First-principles data

At the ωB97M-V//r²SCAN+rVV10 level, trisilylamine adsorbed on bare α-quartz SiO2(0001), closed by siloxane bridges (molecularly adsorbed at 0.70 per nm²) (remark: not checked against measurements) shows an adsorption energy (negative if bound) of -0.51 eV.
At the HSE06-D3//r²SCAN+rVV10 level, SiHMe3 adsorbed on Si(100)-(2×1), with one Cl on each dimer atom (coverage 0.85 per nm², intact) (remark: not checked against measurements) shows an adsorption energy (negative if bound) of -0.32 eV.